formula; symmetry; case; theory; remark; result
HfSi2; Cmcm; free-standing 0.58 nm diameter [100] nanowire, 6 atoms per repeat, as Hf2Si4; PBEsol on rescaled r2SCAN geometries; -; "maximum atomic magnetic moment 0.12 μB; minimum local magnetic moment (negative if antiparallel to the largest) 0.01 μB; Σμ_i over all atoms in the 6-atom cell 0.38 μB"
Pt₂Al₃; P3̄m1; isolated [21̄1̄0] nanowire with a diameter of 0.58 nm, made, 7 atoms per unit cell, composition Al₄Pt₃; RPBE on rescaled r2SCAN geometries; functionals differ widely on its moments; maximum atomic magnetic moment 0.00 μB
MoP; P6̄m2; isolated [21̄1̄0] nanowire with a diameter of 1.91 nm, made, 64 atoms per unit cell, composition Mo₃₂P₃₂; PBEsol on rescaled r2SCAN geometries; -; "maximum atomic magnetic moment 0.47 μB; minimum local magnetic moment (negative if antiparallel to the largest) -0.03 μB; Σμ_i over all atoms in the 64-atom cell 0.88 μB"
Co; P6₃/mmc; (0001) cleavage with La replacing Co atoms at the fracture plane, 4.78 La atoms/nm² (1 per 4 primitive surface cells), charge-neutral supercell, cleaved between atomic layers 1.98 Å apart; GGA-PBEsol; -; "largest magnetic moment on any atom after rigid separation by 2.2 Å 1.82 μB; largest local moment μ_max in the unrelaxed, widely separated halves 1.82 μB"
Os₂Al₃; I4/mmm; isolated [110] nanowire with a diameter of 0.99 nm, made, 25 atoms per unit cell, composition Al₁₅Os₁₀; RPBE on rescaled r2SCAN geometries; "partly reconstructed from the ideal cut; functionals differ widely on its moments"; maximum atomic magnetic moment 0.00 μB
InAs; F4̄3m; cleavage along the (100) plane, interlayer spacing 1.53 Å at the cut, In termination on one face and As on the other; r²SCAN; may depend on the slab's thickness; largest local moment μ_max in the unrelaxed, widely separated halves 0.52 μB
TiAl₃; I4/mmm; cleavage along the (100) plane, D0₂₂-type, symmetric mixed Ti/Al termination, interplanar spacing at the cut 1.91 Å; r²SCAN; r2SCAN probably overstates the clean faces' magnetism; "largest magnetic moment on any atom after rigid separation by 0.8 Å 0.26 μB; largest magnetic moment on any atom after rigid separation by 1.05 Å 0.36 μB; largest magnetic moment on any atom after rigid separation by 1.4 Å 0.51 μB; largest magnetic moment on any atom after rigid separation by 1.9 Å 0.61 μB; largest magnetic moment on any atom after rigid separation by 2.6 Å 0.53 μB; largest magnetic moment on any atom after rigid separation by 3.6 Å 0.38 μB"
Ru₂Al₃; I4/mmm; isolated [100] nanowire with a diameter of 0.63 nm, made, 7 atoms per unit cell, composition Al₄Ru₃; r²SCAN; "magnetic here, unlike the bulk, perhaps spuriously; its moments gain little, and may vanish with more k-points"; "maximum atomic magnetic moment 0.12 μB; minimum local magnetic moment (negative if antiparallel to the largest) 0.00 μB; Σμ_i over all atoms in the 7-atom cell 0.41 μB"
Ni₂Al₃; P3̄m1; isolated [101̄0] nanowire with a diameter of 0.47 nm, made, 9 atoms per unit cell, composition Al₅Ni₄; r²SCAN; "partly reconstructed from the ideal cut; magnetic here, unlike the bulk, perhaps spuriously; functionals differ widely on its moments; its moments gain little, and may vanish with more k-points"; "maximum atomic magnetic moment 0.15 μB; minimum local magnetic moment (negative if antiparallel to the largest) 0.00 μB; Σμ_i over all atoms in the 9-atom cell 0.50 μB"
GaP; F4̄3m; cleavage along the (111) plane, interlayer spacing 2.36 Å at the cut, Ga termination on one face and P on the other; r²SCAN; may depend on the slab's thickness; largest local moment μ_max in the unrelaxed, widely separated halves 0.16 μB
CoSi; P2₁3; free-standing (100) nanofilm (thickness 1.75 nm), 32 atomic layers, both surfaces ending in Co/Si, truncated 0.87 Å above the next Co/Si layer, ordered top-side O adsorbate layer, 5.2 × 10¹⁴ atoms/cm²; RPBE on rescaled r2SCAN geometries; -; "maximum atomic magnetic moment 0.72 μB; minimum local magnetic moment (negative if antiparallel to the largest) -0.02 μB; Σμ_i over all atoms in the 33-atom cell 1.80 μB"
SrO; Fm3̄m; cleavage along the (111) plane, interlayer spacing 1.49 Å at the cut, Sr termination on one face and O on the other; r²SCAN; may depend on the slab's thickness; largest local moment μ_max in the unrelaxed, widely separated halves 0.83 μB
RhAl; Pm3̄m; isolated [110] nanowire with a diameter of 1.2 nm, made, 36 atoms per unit cell, composition Al₁₈Rh₁₈; r²SCAN; "magnetic here, unlike the bulk, perhaps spuriously; another spin state competes"; "maximum atomic magnetic moment 0.12 μB; minimum local magnetic moment (negative if antiparallel to the largest) 0.00 μB; Σμ_i over all atoms in the 36-atom cell 0.74 μB"
Mo₃Si; Pm3̄n; isolated [100] nanowire with a diameter of 0.96 nm, made, 24 atoms per unit cell, composition Mo₁₈Si₆; r²SCAN; magnetic here, unlike the bulk, perhaps spuriously; "maximum atomic magnetic moment 0.43 μB; minimum local magnetic moment (negative if antiparallel to the largest) -0.07 μB; Σμ_i over all atoms in the 24-atom cell 1.82 μB"
TaN; P6̄m2; free-standing (0001) nanofilm (thickness 3.03 nm), 21-layer slab, Ta-terminated on both sides; r²SCAN; "magnetic here, unlike the bulk, perhaps spuriously; functionals differ widely on its moments; another spin state competes"; "maximum atomic magnetic moment 0.21 μB; minimum local magnetic moment (negative if antiparallel to the largest) 0.00 μB; Σμ_i over all atoms in the 21-atom cell 0.44 μB"
Al₃Hf; I4/mmm; isolated [110] nanowire with a diameter of 0.56 nm, made, D0_22, 8-atom repeat unit (Al₆Hf₂); r²SCAN; "partly reconstructed from the ideal cut; magnetic here, unlike the bulk, perhaps spuriously; functionals differ widely on its moments"; "maximum atomic magnetic moment 0.27 μB; minimum local magnetic moment (negative if antiparallel to the largest) -0.01 μB; Σμ_i over all atoms in the 8-atom cell 0.60 μB"